DFT results

With TM, we obtain for rhombohedral YCaSeS (R3m) a formation enthalpy of -2.09 eV/atom. With PET-MAD-S 1.6 (machine-learned potential), we obtain for stannite CdCu₂SiTe₄ (-3% [100] uniaxial strain) a lowest optical phonon frequency at Γ (imaginary shown as negative) of 44.49 cm^-1.